At the MACE-MPA-0 (machine-learned potential) level, ordered AlP₀.₅As₀.₅ (R3m, No. 160) shows a volume of 21.9 Å³/atom.